crystal  space group  case  theory  remark  result  experimental value
hexagonal Ti$_{5}$Sn$_{3}$  P6$_{3}$/mcm  -  LDA  -  density of states within about 0.4 eV of the Fermi level 0.996 states/eV per atom  -
orthorhombic NbMoPd$_{4}$  Pmmm  -  PET-MAD-S 1.6 (machine-learned potential)  -  bulk modulus 194 GPa  -
Na2MnGeO4  Pc  Cu substituting for Mn, 1 in 4  DD-r2SCANH  doubtful  calculated widest gap near the Fermi level 4.559 eV  -
MgRh4NiIn2  P4/mmm  neutral Rh vacancy, 32-atom cell, from the pure elements  GGA-PBEsol  -  defect formation energy 0.87 eV  -
monoclinic Pd$_{4}$AuIn  C2/m  (010) facet, d$_{slab}$ = 3.9 Å  r²SCAN  -  mean distance to the nearest neighbour 2.743 Å; distance between the film's outermost nuclei 1.964 Å; shortest distance between two atoms 2.732 Å  -
CdHg4Se2Te3  I-4m2  (100) surface, 6.8 Å film  r²SCAN  -  electron affinity 4.48 eV  -
monoclinic V$_{2}$CrS$_{6}$  C2/m  -  GAM  -  net moment 0.45 μB per atom  -
orthorhombic Cd$_{2}$ZnS$_{2}$Te  Imm2  -  r²SCAN  -  volume 26.3 Å³ per atom  -
hexagonal LaLuO$_{3}$  P6$_{3}$/mmc  neutral oxygen vacancy (4-fold site), periodic cell with 30 atoms  DSH  -  calculated widest gap near the Fermi level 4.103 eV; calculated gap between filled and empty levels 1.563 eV  undoped LaLuO3 (perovskite, Pnma): optical gap = 5.6 eV
Sr4MoAlO8  Cmmm  neutral O vacancy (next to 1 Al), 28-atom cell  HSE  -  density of states within about 0.4 eV of the Fermi level 0.002 states/eV per atom; net spin moment of the cell 4 μB  -
monoclinic CoNi$_{2}$Al$_{4}$  C2/m  -  r²SCAN  -  volume 12.2 Å³ per atom  -
cubic Cu$_{3}$CaYS$_{4}$  P$\bar{4}$3m  -  GGA-PBEsol  -  volume 21.6 Å³ per atom  -